DFT results

compound	symmetry	system	functional	remark	result
Ca$_{3}$Pt$_{4}$Zn$_{7}$	P$\bar{1}$	cadmium-for-zinc substitution (Cd$_{\mathrm{Zn}}$) (next to 3 Pt and 5 Zn), substituted fraction x = 1/14	r2SCAN+SOC	doubtful: it includes the strain energy of another functional's geometry	substitution energy 0.31 eV
TiTaPt$_{2}$Al$_{4}$	Pmm2	neutral tantalum-on-aluminum antisite (Ta$_{\mathrm{Al}}$) (site 2 of 4), supercell size: 32 atoms, reference: pure elements	r2SCAN+D3(BJ)-ATM	doubtful: it includes the strain energy of another functional's geometry	E$_{f}$ 0.09 eV